Relaxed structures from a DFT study of Ru substituting for Ni at the coincidence interface of Si-terminated NiSi2(111) with O-terminated α-quartz SiO2(0001)

They can include metastable forms and reference structures, such as a clean host or a free molecule. Learned potentials proposed many of the starting structures, and made any amorphous part.

A periodic cell (Ni31RuSi64), relaxed in r2SCAN:
96
Lattice="10.7722 0 0 0 10.7722 0 0 0 10.7722" pbc="T T T"
Si 1.351 1.349 1.346
Si 9.418 1.349 1.347
Si 4.037 4.033 1.346
Si 6.733 4.034 1.346
Si 1.333 4.053 1.348
Si 9.437 4.051 1.347
Si 1.332 6.72 1.347
Si 4.036 6.74 1.346
Si 6.732 6.739 1.345
Si 9.437 6.721 1.347
Si 1.351 9.425 1.347
Si 9.417 9.424 1.345
Si 4.001 1.385 1.385
Si 6.769 1.385 1.383
Si 3.999 9.389 1.383
Si 6.769 9.388 1.383
Ni 2.655 0 2.727
Ni 8.113 0.001 2.726
Ni 5.383 2.729 2.727
Ni 10.771 2.695 2.693
Ni 2.69 5.387 2.692
Ni 8.078 5.386 2.691
Ni 5.383 8.045 2.725
Ni 10.77 8.078 2.692
Si 4.036 1.349 4.031
Si 6.734 1.35 4.032
Si 1.345 4.04 4.038
Si 9.424 4.041 4.037
Si 1.345 6.734 4.037
Si 9.424 6.732 4.037
Si 4.035 9.424 4.031
Si 6.732 9.424 4.03
Si 9.437 1.35 4.05
Si 1.332 1.352 4.052
Si 4.035 4.054 4.051
Si 6.734 4.052 4.05
Si 4.034 6.72 4.05
Si 6.734 6.721 4.05
Si 1.331 9.421 4.05
Si 9.437 9.423 4.051
Ni 5.385 0 5.384
Ni 10.771 0 5.384
Ni 2.691 2.696 5.385
Ni 8.08 2.696 5.384
Ni 5.385 5.387 5.384
Ni 10.771 5.387 5.384
Ni 2.69 8.078 5.384
Ni 8.079 8.078 5.383
Si 4.037 1.35 6.737
Si 6.734 1.349 6.736
Si 1.332 1.35 6.717
Si 9.438 1.352 6.717
Si 1.346 4.042 6.731
Si 9.425 4.04 6.73
Si 4.035 4.053 6.717
Si 6.735 4.054 6.717
Si 1.345 6.732 6.73
Si 4.035 6.722 6.717
Si 6.734 6.719 6.717
Si 9.424 6.734 6.73
Si 1.332 9.424 6.717
Si 4.036 9.423 6.736
Si 6.734 9.424 6.736
Si 9.437 9.422 6.716
Ni 2.657 0 8.042
Ni 8.114 0.001 8.04
Ni 5.386 2.729 8.042
Ni 5.386 8.044 8.041
Ni 0 2.695 8.076
Ni 2.691 5.387 8.076
Ni 8.079 5.386 8.075
Ni 10.771 8.078 8.075
Si 1.352 1.349 9.422
Si 9.418 1.349 9.421
Si 4 1.385 9.385
Si 6.771 1.385 9.384
Si 4.037 4.035 9.422
Si 6.733 4.033 9.422
Si 1.333 4.053 9.42
Si 9.437 4.053 9.421
Si 1.332 6.722 9.421
Si 4.037 6.74 9.422
Si 6.733 6.74 9.422
Si 9.437 6.72 9.42
Si 1.351 9.424 9.421
Si 4 9.389 9.385
Si 6.769 9.389 9.383
Si 9.418 9.425 9.421
Ru 5.385 0.001 10.77
Ni 10.771 0 10.77
Ni 2.658 2.728 10.771
Ni 8.113 2.727 10.769
Ni 5.385 5.387 10.77
Ni 10.771 5.387 10.77
Ni 2.657 8.046 10.771
Ni 8.111 8.046 10.769

A periodic cell (Ni36O48RuSi94), relaxed in r2SCAN with the first 33 atoms held:
179
Lattice="9.52 3.2978 0 -7.616 6.5957 0 -0.1953 -0.3357 27.5296" pbc="T T T"
Si -4.753 6.442 22.61
Si -0.022 7.899 22.603
Si -1.244 3.285 22.786
Si 3.394 4.51 22.949
O 3.27 1.289 23.214
O 0.032 6.485 23.381
O -1.68 4.636 23.582
O -0.311 2.35 23.738
O 7.643 2.522 23.679
O -5.038 5.407 23.823
O 2.839 5.8 23.769
O 3.867 3.497 24.172
Si -0.934 5.776 24.534
Si 3.783 1.877 24.675
Si 0.15 2.378 25.323
Si 2.154 5.787 25.291
Si 0.15 8.963 25.319
Si -5.512 5.615 25.396
Si 5.957 5.669 25.535
Ni -1.815 7.686 25.906
Ni 2.075 1.288 26.141
Ni 4.016 4.518 26.146
Ni 0.282 4.607 26.116
Ni 2.062 7.893 26.2
Ni -1.741 1.216 26.251
Ni -3.65 4.499 26.314
Si 5.871 3.309 26.742
Si 0.188 0.184 26.756
Si 2.116 3.443 26.841
Si -1.652 3.479 26.819
Si -3.659 6.703 26.821
Si 3.953 6.721 26.774
Si 0.157 6.785 26.802
Si -1.541 8.133 0.723
Si 4.203 4.82 0.842
Si 0.429 4.885 0.846
Si -1.502 1.582 0.924
Si 2.307 1.592 0.858
Si 2.298 8.182 0.894
Si -3.365 4.901 0.961
Ni 6.111 3.733 1.629
Ni 4.222 7.036 1.629
Ni 0.408 0.49 1.692
Ni -1.461 3.776 1.713
Ni 2.313 3.778 1.72
Ni -3.411 7.09 1.705
Ni 0.38 7.086 1.667
Si 0.424 2.673 2.438
Si 4.213 2.672 2.416
Si -5.313 5.957 2.395
Si -1.495 5.986 2.418
Si 2.296 5.984 2.392
Si 6.132 5.952 2.39
Si 0.401 9.274 2.391
Si 6.108 3.776 3.946
Si 0.406 0.48 3.999
Si -1.477 3.783 4.007
Si 2.324 3.77 4.007
Si -3.397 7.062 3.992
Si 0.414 7.085 3.969
Si 4.216 7.061 3.955
Ni 4.229 2.659 4.745
Ni -5.304 5.942 4.736
Ni -1.477 5.983 4.748
Ni 2.315 5.987 4.733
Ni 6.12 5.98 4.728
Ni 0.392 9.287 4.716
Ni 0.421 2.674 4.772
Si 2.324 1.532 5.51
Si -1.515 1.592 5.512
Si -3.387 4.875 5.518
Si 0.441 4.89 5.524
Si 4.218 4.873 5.469
Si -1.484 8.171 5.523
Si 2.298 8.177 5.498
Si 7.991 2.71 7.048
Si 4.226 2.6 7.066
Si 0.425 2.667 7.087
Si -1.423 5.995 7.076
Si 6.013 6.044 7.148
Si -5.294 5.82 7.164
Si 2.438 6.043 7.15
Ni 4.223 4.732 7.716
Ni 2.319 1.505 7.785
Ni -1.519 1.607 7.794
Ni -3.266 4.943 7.797
Ni 0.475 4.886 7.812
Ni -1.468 8.167 7.844
Ni 2.199 8.233 7.76
Si 2.344 3.732 8.548
Si 0.395 0.471 8.562
Si -1.458 3.785 8.55
Si 6.118 3.778 8.575
Si -3.369 7.067 8.622
Si 0.437 7.08 8.632
Ni 4.212 7.063 8.651
Si 4.213 5.034 10.018
Si -1.474 1.538 10.122
Si 2.356 1.554 10.118
Si 2.453 8.138 10.112
Si -3.461 4.819 10.156
Si 0.416 4.912 10.156
Si -1.436 8.202 10.23
Ni 0.46 0.48 10.806
Ni -1.455 3.752 10.784
Ni 2.315 3.783 10.788
Ni 6.085 3.826 10.824
Ni -3.351 7.071 10.895
Ni 0.472 7.126 10.9
Ru 4.262 7.052 11.44
Si 4.214 2.643 11.48
Si 0.468 2.653 11.559
Si -1.42 5.971 11.648
Si -3.243 2.612 11.741
Si 8.039 2.774 11.716
Si 2.204 5.902 11.685
Si -5.283 6.085 11.682
Ni 4.054 4.645 12.515
Si -1.303 3 13.1
Si 4.073 6.723 13.72
Si 8.093 4 13.797
Si -0.963 5.207 13.865
Si 3.762 3.2 14.092
O -0.142 0.068 14.598
O 4.614 1.917 14.614
O 0.519 5.074 14.591
O 2.89 7.485 14.577
O 2.288 3.028 14.768
O 5.304 6.53 14.792
O 6.838 4.192 14.872
O -1.866 6.092 14.873
Si 2.142 8.631 15.449
Si 1.27 4.014 15.574
Si -2.656 7.278 15.62
Si 6.03 5.37 15.666
O 0.742 8.066 16.027
O -4.004 6.606 16.174
O 0.189 3.049 16.309
O 4.856 4.581 16.467
O -2.454 2.906 16.58
O 2.191 4.841 16.626
O -6.444 5.781 16.683
O -1.758 7.863 16.826
Si -5.016 6.139 17.331
Si -0.241 8.158 17.306
Si -1.06 3.162 17.352
Si 3.569 4.617 17.464
O 7.416 3.013 18.02
O -0.954 4.648 17.965
O -4.471 4.826 18.119
O 3.508 3.184 18.188
O 0.225 7.016 18.346
O 2.41 0.76 18.361
O -1.001 2.067 18.525
O 3.75 5.823 18.497
Si -0.351 5.687 19.053
Si 2.986 2.019 19.179
Si 7.89 4.03 19.19
Si 4.346 7.144 19.206
O 0.89 5.05 19.881
O 3.123 7.931 19.876
O -0.44 0.099 20.044
O 1.734 2.562 20.031
O -1.603 6.103 19.966
O 4.248 1.556 20.074
O 6.617 4.366 20.145
O -4.094 3.386 20.312
Si 1.108 3.781 20.876
Si -2.467 7.086 20.894
Si 2.332 8.924 20.86
Si 5.903 5.4 21.177
O -0.373 3.489 21.439
O -3.471 6.081 21.689
O -6.114 6.461 21.736
O 1.296 8.007 21.69
O -1.424 7.961 21.782
O 4.615 4.759 21.926
O 2.129 4.015 22.093
O -2.596 2.539 22.337

A periodic cell (Ni36O48RuSi94), relaxed in r2SCAN with the first 33 atoms held:
179
Lattice="9.52 3.2978 0 -7.616 6.5957 0 -0.1953 -0.3357 27.5296" pbc="T T T"
Si -4.753 6.442 22.61
Si -0.022 7.899 22.603
Si -1.244 3.285 22.786
Si 3.394 4.51 22.949
O 3.27 1.289 23.214
O 0.032 6.485 23.381
O -1.68 4.636 23.582
O -0.311 2.35 23.738
O 7.643 2.522 23.679
O -5.038 5.407 23.823
O 2.839 5.8 23.769
O 3.867 3.497 24.172
Si -0.934 5.776 24.534
Si 3.783 1.877 24.675
Si 0.15 2.378 25.323
Si 2.154 5.787 25.291
Si 0.15 8.963 25.319
Si -5.512 5.615 25.396
Si 5.957 5.669 25.535
Ni -1.815 7.686 25.906
Ni 2.075 1.288 26.141
Ni 4.016 4.518 26.146
Ni 0.282 4.607 26.116
Ni 2.062 7.893 26.2
Ni -1.741 1.216 26.251
Ni -3.65 4.499 26.314
Si 5.871 3.309 26.742
Si 0.188 0.184 26.756
Si 2.116 3.443 26.841
Si -1.652 3.479 26.819
Si -3.659 6.703 26.821
Si 3.953 6.721 26.774
Si 0.157 6.785 26.802
Si -1.55 8.127 0.722
Si 4.194 4.815 0.844
Si 0.421 4.881 0.847
Si -1.514 1.578 0.925
Si 2.298 1.588 0.859
Si 2.286 8.178 0.895
Si -3.377 4.9 0.963
Ni 6.101 3.721 1.631
Ni 4.21 7.034 1.634
Ni 0.395 0.487 1.693
Ni -1.474 3.775 1.714
Ni 2.304 3.772 1.725
Ni -3.422 7.089 1.715
Ni 0.367 7.08 1.673
Si 0.41 2.67 2.441
Si 4.201 2.669 2.433
Si 6.12 5.942 2.384
Si -5.327 5.956 2.399
Si -1.509 5.983 2.43
Si 2.283 5.98 2.396
Si 0.392 9.267 2.399
Si 0.391 0.475 4.002
Si -1.502 3.777 4.009
Si 2.304 3.762 4.013
Si 6.093 3.755 3.95
Si -3.417 7.062 4.005
Si 0.391 7.076 3.977
Si 4.196 7.053 3.961
Ni -5.324 5.939 4.742
Ni 2.29 5.978 4.735
Ni 6.099 5.954 4.711
Ni 0.384 9.275 4.729
Ni 0.395 2.672 4.774
Ni 4.207 2.659 4.774
Ni -1.504 5.976 4.768
Si 2.297 1.529 5.52
Si -1.535 1.581 5.517
Si -3.415 4.849 5.509
Si 0.415 4.884 5.539
Si 4.194 4.873 5.483
Si -1.501 8.167 5.538
Si 2.288 8.164 5.512
Si 4.197 2.596 7.102
Si 0.39 2.661 7.091
Si -1.479 5.987 7.105
Si 2.383 6.016 7.148
Si 6.009 6 7.129
Si 0.372 9.279 7.065
Si -5.313 5.835 7.182
Ni 4.189 4.754 7.733
Ni 2.28 1.508 7.792
Ni -1.541 1.585 7.8
Ni -3.324 4.881 7.773
Ni 0.432 4.879 7.827
Ni 2.21 8.197 7.777
Ni -1.489 8.164 7.853
Si 0.371 0.451 8.577
Si 2.308 3.719 8.562
Si -1.494 3.771 8.563
Si 6.084 3.768 8.586
Si -3.396 7.029 8.625
Si 0.407 7.083 8.647
Ni 4.195 7.051 8.838
Si 4.157 5.048 10.041
Si -1.507 1.515 10.132
Si 2.272 1.575 10.141
Si 2.496 8.085 10.149
Si -3.529 4.718 10.152
Si 0.367 4.94 10.172
Si -1.434 8.241 10.272
Ni 0.393 0.425 10.824
Ni -1.467 3.716 10.796
Ni 2.253 3.835 10.803
Ni 6.016 3.891 10.831
Ni 0.504 7.179 10.918
Ru -3.391 7.022 10.959
Si 4.147 2.683 11.512
Ni 4.241 7.044 11.455
Si 0.441 2.62 11.568
Si -3.297 2.666 11.735
Si 7.951 2.806 11.738
Si 2.192 5.939 11.692
Si -5.377 5.986 11.703
Si -1.351 5.964 11.682
Ni 4.043 4.768 12.483
Si -1.339 3.034 13.103
Si 4.049 6.705 13.682
Si 8.056 4.039 13.796
Si 3.766 3.101 13.934
Si -0.894 5.223 13.872
O 2.882 7.561 14.465
O -0.176 0.113 14.591
O 0.584 5.054 14.58
O 4.695 1.977 14.655
O 2.312 2.992 14.674
O 5.278 6.584 14.77
O 6.812 4.244 14.869
O -1.765 6.15 14.871
Si 2.161 8.674 15.409
Si 1.344 3.979 15.535
Si -2.58 7.313 15.626
Si 6.049 5.454 15.659
O 0.801 8.075 16.046
O -3.92 6.61 16.162
O 0.266 3.039 16.308
O -2.384 3.011 16.493
O 4.943 4.688 16.554
O 2.28 4.814 16.562
O -6.376 5.813 16.603
O -1.7 7.88 16.853
Si -1.006 3.202 17.315
Si -4.968 6.168 17.296
Si -0.183 8.179 17.325
Si 3.614 4.657 17.477
O -0.881 4.686 17.931
O 7.472 3.037 18.027
O -4.467 4.855 18.117
O 3.562 3.233 18.219
O 2.438 0.81 18.301
O 0.272 7.048 18.382
O -1.012 2.112 18.496
O 3.685 5.882 18.505
Si -0.321 5.709 19.055
Si 3.008 2.043 19.163
Si 7.885 4.087 19.188
Si 4.308 7.197 19.202
O 3.087 8.029 19.827
O 0.901 5.062 19.903
O 1.745 2.572 20.012
O -1.598 6.1 19.951
O -0.476 0.189 20.11
O 4.249 1.548 20.068
O 6.581 4.436 20.096
O -4.164 3.434 20.339
Si 1.115 3.777 20.876
Si -2.464 7.078 20.886
Si 2.308 8.975 20.863
Si 5.877 5.439 21.166
O -0.366 3.482 21.441
O -3.471 6.08 21.686
O -6.12 6.476 21.748
O 1.291 8.023 21.682
O -1.423 7.953 21.779
O 4.614 4.765 21.928
O 2.132 4 22.099
O -2.602 2.558 22.319

A periodic cell (Ni36O48RuSi94), relaxed in r2SCAN with the first 33 atoms held:
179
Lattice="9.52 3.2978 0 -7.616 6.5957 0 -0.1953 -0.3357 27.5296" pbc="T T T"
Si -4.753 6.442 22.61
Si -0.022 7.899 22.603
Si -1.244 3.285 22.786
Si 3.394 4.51 22.949
O 3.27 1.289 23.214
O 0.032 6.485 23.381
O -1.68 4.636 23.582
O -0.311 2.35 23.738
O 7.643 2.522 23.679
O -5.038 5.407 23.823
O 2.839 5.8 23.769
O 3.867 3.497 24.172
Si -0.934 5.776 24.534
Si 3.783 1.877 24.675
Si 0.15 2.378 25.323
Si 2.154 5.787 25.291
Si 0.15 8.963 25.319
Si -5.512 5.615 25.396
Si 5.957 5.669 25.535
Ni -1.815 7.686 25.906
Ni 2.075 1.288 26.141
Ni 4.016 4.518 26.146
Ni 0.282 4.607 26.116
Ni 2.062 7.893 26.2
Ni -1.741 1.216 26.251
Ni -3.65 4.499 26.314
Si 5.871 3.309 26.742
Si 0.188 0.184 26.756
Si 2.116 3.443 26.841
Si -1.652 3.479 26.819
Si -3.659 6.703 26.821
Si 3.953 6.721 26.774
Si 0.157 6.785 26.802
Si -1.549 8.13 0.723
Si 4.194 4.815 0.844
Si 0.417 4.882 0.847
Si -1.514 1.578 0.926
Si 2.295 1.587 0.859
Si 2.286 8.175 0.896
Si -3.376 4.899 0.964
Ni 6.1 3.725 1.637
Ni 4.211 7.031 1.636
Ni 0.393 0.482 1.693
Ni -1.474 3.772 1.719
Ni 2.297 3.773 1.72
Ni -3.421 7.089 1.709
Ni 0.367 7.082 1.676
Si 0.409 2.665 2.441
Si 4.197 2.671 2.425
Si 6.119 5.944 2.397
Si -5.325 5.954 2.397
Si -1.509 5.982 2.431
Si 2.282 5.978 2.398
Si 0.388 9.267 2.406
Si 0.386 0.465 4.003
Si -1.5 3.773 4.016
Si 2.294 3.764 4.008
Si 6.091 3.764 3.957
Si -3.414 7.065 3.998
Si 0.389 7.076 3.979
Si 4.198 7.053 3.965
Ni -5.317 5.94 4.736
Ni 2.29 5.979 4.741
Ni 6.1 5.964 4.736
Ni 0.374 9.273 4.741
Ni 0.395 2.655 4.776
Ni 4.197 2.666 4.756
Ni -1.503 5.973 4.767
Si 2.301 1.526 5.525
Si -1.538 1.577 5.532
Si -3.412 4.859 5.53
Si 0.415 4.873 5.529
Si 4.192 4.874 5.491
Si -1.516 8.166 5.532
Si 2.289 8.168 5.509
Si 0.39 2.642 7.094
Si 4.185 2.618 7.078
Si -1.455 5.989 7.102
Si 0.358 9.269 7.084
Si -5.311 5.832 7.167
Si 2.376 6.022 7.161
Si 6.009 6.021 7.156
Ni 4.188 4.765 7.743
Ni 2.289 1.506 7.807
Ni -1.546 1.579 7.815
Ni -3.307 4.917 7.805
Ni 0.437 4.854 7.808
Ni -1.525 8.17 7.839
Ni 2.215 8.206 7.769
Si 0.364 0.446 8.588
Si 2.309 3.729 8.569
Si -1.483 3.767 8.563
Si 6.073 3.763 8.601
Si -3.399 7.05 8.634
Si 0.4 7.073 8.631
Ni 4.207 7.066 8.827
Si 4.149 5.067 10.048
Si 2.327 1.527 10.146
Si 2.511 8.081 10.146
Si -1.539 1.459 10.153
Si -3.516 4.73 10.169
Si 0.386 4.835 10.166
Si -1.566 8.195 10.251
Ni 0.428 0.449 10.836
Ni -1.517 3.662 10.792
Ni 2.32 3.744 10.809
Ni 5.963 3.829 10.853
Ni -3.444 6.949 10.906
Ru 0.435 7.126 10.96
Ni 4.285 7.072 11.441
Si 4.136 2.542 11.598
Si 0.437 2.641 11.57
Si -1.516 5.891 11.624
Si 2.228 5.863 11.74
Si -5.356 5.993 11.693
Si 7.931 2.82 11.779
Si 6.207 5.903 11.766
Ni 4.092 4.774 12.468
Si -1.339 3.042 13.108
Si 4.061 6.69 13.68
Si 8.083 4.056 13.814
Si 3.737 3.085 13.894
Si -0.953 5.241 13.857
O 2.898 7.549 14.466
O -0.15 0.111 14.594
O 2.261 3.017 14.605
O 0.531 5.081 14.562
O 4.66 2.036 14.735
O -1.795 6.213 14.827
O 5.294 6.584 14.766
O 6.845 4.256 14.894
Si 2.175 8.664 15.407
Si 1.324 4.002 15.496
Si -2.592 7.346 15.649
Si 6.062 5.462 15.669
O 0.809 8.074 16.041
O -3.912 6.609 16.189
O 0.265 3.061 16.297
O -2.382 3.035 16.502
O 2.29 4.825 16.509
O 4.957 4.704 16.567
O -6.37 5.802 16.607
O -1.685 7.869 16.874
Si -0.999 3.217 17.316
Si -4.968 6.156 17.311
Si -0.166 8.181 17.327
Si 3.604 4.655 17.453
O -0.867 4.698 17.936
O 7.488 3.044 18.02
O -4.472 4.834 18.118
O 3.534 3.221 18.18
O 2.433 0.789 18.326
O 0.296 7.057 18.388
O -1.001 2.12 18.491
O 3.659 5.867 18.503
Si -0.313 5.724 19.06
Si 3.002 2.046 19.155
Si 7.896 4.094 19.183
Si 4.294 7.179 19.199
O 3.084 8.021 19.828
O 0.9 5.076 19.919
O -1.598 6.123 19.941
O 1.744 2.584 20.006
O -0.465 0.193 20.105
O 4.251 1.571 20.065
O 6.592 4.435 20.095
O -4.176 3.418 20.335
Si 1.114 3.783 20.878
Si -2.467 7.094 20.881
Si 2.309 8.975 20.861
Si 5.879 5.432 21.164
O -0.366 3.482 21.442
O -3.474 6.09 21.677
O 1.288 8.026 21.68
O -6.121 6.473 21.75
O -1.425 7.958 21.784
O 4.618 4.756 21.93
O 2.131 3.998 22.103
O -2.604 2.56 22.318

A periodic cell (Ni36O48RuSi94), relaxed in r2SCAN with the first 33 atoms held:
179
Lattice="9.52 3.2978 0 -7.616 6.5957 0 -0.1953 -0.3357 27.5296" pbc="T T T"
Si -4.753 6.442 22.61
Si -0.022 7.899 22.603
Si -1.244 3.285 22.786
Si 3.394 4.51 22.949
O 3.27 1.289 23.214
O 0.032 6.485 23.381
O -1.68 4.636 23.582
O -0.311 2.35 23.738
O 7.643 2.522 23.679
O -5.038 5.407 23.823
O 2.839 5.8 23.769
O 3.867 3.497 24.172
Si -0.934 5.776 24.534
Si 3.783 1.877 24.675
Si 0.15 2.378 25.323
Si 2.154 5.787 25.291
Si 0.15 8.963 25.319
Si -5.512 5.615 25.396
Si 5.957 5.669 25.535
Ni -1.815 7.686 25.906
Ni 2.075 1.288 26.141
Ni 4.016 4.518 26.146
Ni 0.282 4.607 26.116
Ni 2.062 7.893 26.2
Ni -1.741 1.216 26.251
Ni -3.65 4.499 26.314
Si 5.871 3.309 26.742
Si 0.188 0.184 26.756
Si 2.116 3.443 26.841
Si -1.652 3.479 26.819
Si -3.659 6.703 26.821
Si 3.953 6.721 26.774
Si 0.157 6.785 26.802
Si -1.544 8.127 0.722
Si 4.201 4.812 0.844
Si 0.428 4.878 0.848
Si -1.503 1.576 0.926
Si 2.303 1.582 0.858
Si 2.292 8.177 0.895
Si -3.366 4.895 0.963
Ni 6.111 3.724 1.633
Ni 4.217 7.032 1.63
Ni 0.403 0.483 1.701
Ni -1.462 3.77 1.721
Ni 2.311 3.764 1.722
Ni -3.412 7.083 1.709
Ni 0.374 7.079 1.674
Si 4.213 2.664 2.425
Si 6.127 5.944 2.389
Si -5.316 5.952 2.399
Si -1.499 5.979 2.434
Si 2.291 5.973 2.388
Si 0.399 9.264 2.404
Si 0.42 2.664 2.45
Si 0.402 0.467 4.011
Si 2.318 3.746 4.011
Si -1.484 3.771 4.018
Si 6.112 3.76 3.952
Si -3.399 7.055 3.999
Si 0.404 7.068 3.977
Si 4.206 7.051 3.957
Ni -5.306 5.935 4.74
Ni 2.304 5.961 4.722
Ni 6.107 5.966 4.72
Ni 0.393 9.267 4.739
Ni 0.413 2.658 4.793
Ni 4.232 2.652 4.757
Ni -1.489 5.969 4.772
Si 2.325 1.523 5.52
Si -1.529 1.577 5.518
Si -3.4 4.855 5.529
Si 0.432 4.873 5.544
Si 4.211 4.863 5.478
Si -1.486 8.158 5.548
Si 2.304 8.15 5.494
Si 0.415 2.635 7.116
Si 4.234 2.593 7.081
Si -1.44 5.977 7.107
Si 2.404 5.987 7.135
Si 6.021 6.016 7.141
Si 0.396 9.27 7.082
Si -5.299 5.827 7.176
Ni 4.214 4.737 7.728
Ni 2.238 8.161 7.745
Ni 2.329 1.502 7.792
Ni -1.542 1.579 7.791
Ni -3.294 4.908 7.805
Ni 0.458 4.861 7.835
Ni -1.467 8.152 7.876
Si 0.385 0.429 8.555
Si 2.335 3.709 8.569
Si -1.47 3.751 8.567
Si 6.102 3.76 8.604
Si -3.371 7.047 8.633
Si 0.444 7.064 8.655
Ni 4.237 7.026 8.811
Si 4.16 5.04 10.035
Si -1.551 1.507 10.141
Si 2.536 7.998 10.117
Si 2.392 1.557 10.151
Si -3.513 4.753 10.174
Si 0.384 4.886 10.181
Si -1.446 8.191 10.279
Ni -1.515 3.74 10.801
Ni 2.3 3.819 10.811
Ru 0.456 0.393 10.856
Ni 5.967 3.815 10.86
Ni -3.307 6.991 10.903
Ni 0.487 7.127 10.93
Ni 4.312 7.033 11.428
Si 4.136 2.568 11.589
Si 0.438 2.67 11.581
Si 2.23 5.936 11.694
Si -5.212 5.972 11.711
Si -1.393 5.953 11.655
Si 7.895 2.789 11.794
Si 6.236 5.902 11.767
Ni 4.072 4.776 12.477
Si -1.359 3.042 13.115
Si 4.05 6.693 13.677
Si 8.032 4.046 13.827
Si 3.733 3.1 13.91
Si -0.963 5.235 13.876
O 2.874 7.564 14.436
O -0.191 0.117 14.604
O 2.259 3.018 14.622
O 0.527 5.079 14.567
O 4.654 2.025 14.721
O 5.266 6.6 14.782
O 6.809 4.268 14.916
O -1.813 6.196 14.851
Si 2.156 8.667 15.396
Si 1.311 4.001 15.506
Si 6.033 5.479 15.686
Si -2.605 7.345 15.655
O 0.798 8.062 16.038
O -3.93 6.622 16.2
O 0.244 3.058 16.293
O -2.404 3.047 16.515
O 2.264 4.826 16.53
O 4.929 4.718 16.583
O -6.382 5.8 16.594
O -1.695 7.877 16.874
Si -1.014 3.219 17.318
Si -4.986 6.148 17.311
Si -0.174 8.18 17.325
Si 3.58 4.651 17.47
O -0.873 4.698 17.939
O 7.487 3.042 18.019
O -4.493 4.815 18.104
O 3.516 3.204 18.174
O 2.416 0.768 18.344
O 0.288 7.057 18.388
O -1.01 2.12 18.492
O 3.637 5.851 18.534
Si -0.315 5.723 19.062
Si 2.992 2.032 19.159
Si 7.892 4.092 19.183
Si 4.285 7.171 19.203
O 3.083 8.022 19.834
O 0.9 5.073 19.916
O -1.598 6.12 19.946
O 1.739 2.578 20.012
O -0.467 0.195 20.105
O 4.247 1.566 20.064
O 6.589 4.431 20.097
O -4.173 3.418 20.332
Si 1.113 3.782 20.879
Si -2.468 7.093 20.883
Si 2.307 8.978 20.863
Si 5.879 5.432 21.164
O -0.368 3.484 21.442
O -3.475 6.088 21.678
O 1.287 8.028 21.68
O -6.122 6.476 21.752
O -1.426 7.958 21.784
O 4.617 4.758 21.931
O 2.131 3.999 22.103
O -2.603 2.56 22.317
